DFT results

formula & space group & method & result \\
\hline
CsIrS2 & R3m & r2SCAN & static ε$_{r}$ 10.4 \\
B$_{3}$AlNSb$_{3}$ & No. 160 & TM & average DOS within approximately ±0.2 eV of the Fermi level 0.315 states/eV per atom \\